Simulation summary

Task: estimate the HSE06 (partly with r2SCAN force constants) + T-matrix and Boltzmann transport result for Pt on C's site in 3C-SiC (F-43m) (charge +2, no free-carrier scattering, 1e20 defects/cm³) (remark: the same calculation in r2SCAN missed its lab check on dopants that give free carriers; from a small supercell, whose images affect the defect strongly).
Answer: mode-averaged phonon scattering rate at 2 THz due solely to defect-induced mass disorder 4.7 ns⁻¹, mode-averaged phonon scattering rate at 3 THz due solely to defect-induced mass disorder 65 ns⁻¹, mode-averaged phonon scattering rate at 4 THz due solely to defect-induced mass disorder 840 ns⁻¹, mode-averaged phonon scattering rate at 6 THz due solely to defect-induced mass disorder 130 ns⁻¹, mode-averaged phonon scattering rate at 8 THz due solely to defect-induced mass disorder 66 ns⁻¹ and mode-averaged phonon scattering rate at 12 THz due solely to defect-induced mass disorder 78 ns⁻¹